Computed values

According to HSEsol, PdNi2Ga in P4/mmm (+0.8% biaxial strain in the (110) plane) has a magnetic moment of 0.29 μ_B/atom.
According to HSE06, tetragonal Cu₄Si in I4̄2m, No. 121 has a formation enthalpy of 0.04 eV atom⁻¹.
According to SOGGA, trigonal Ba₂Cu in P3̄m1, No. 164 has a mean atomic volume of 44.4 A^3/atom.
According to r2SCAN+D3(BJ), orthorhombic YTeBr in Pmmn, No. 59 has a me* of 1.08 m0.